Simulation summary

Formula	Space group	System	Theory	Result
rock-salt lead sulfide	-	copper incorporated on the lead sublattice (Cu$_{\mathrm{Pb}}$)	r2SCAN+rVV10	minimum Cu–S interatomic distance in charge state -1 2.27 Å; Δr(Cu) from the lattice site, q = -1 1.34 Å
Zn$_{4}$SeS$_{3}$	P-43m	copper at an interstitial site (Cu$_{\mathrm{i}}$), ordered alloy	DD-RSH-CAM	minimum Cu–S interatomic distance in charge state +2 2.28 Å; minimum Cu–S interatomic distance in charge state +1 2.35 Å